| Crystal | Symmetry | System | Theory | Remark | Magnetic moment [μB/atom] | measured |
|---|---|---|---|---|---|---|
| NiCu | - | (11-20)-oriented film, ≈7-Å-thick layer, film plane {110} in the underlying cubic frame, outermost Cu exchanged for Pt | r2SCAN | - | 0.39 | - |
| FeCoO4 | P2/m | sheet, 1 layer | LDA | - | 0.50 | - |
| CdI2-type VTe2 | - | - | LDA | - | 0.24 | - |
| MnPS3 | #12 | - | PBE | not the ground state | 0.99 | - |
| HfVS4 | #10 | two-dimensional structure, 2L | r2SCAN+rVV10 | - | 0.17 | - |
| LiFeAs(100) surface | #129 | film 7.6 angstroms in thickness | vdW-DF-C09 | - | 0.56 | - |
| Ni | Fm-3m | - | rSCAN | - | 0.69 | saturation moment per atom = 0.6 μB (bulk) |
| β-MnO2(100) surface | - | film 8.9 angstroms in thickness | PBE | not the ground state | 1.00 | - |